First-principles data

| crystal | system | method | shortest N(adsorbate)-Ta(surface) bond length [Å] |
|---|---|---|---|
| dimethylamine adsorbed on clean TaC(100) | intact molecule, surface coverage 0.78 nm^-2 | rev-vdW-DF2 | 2.40 |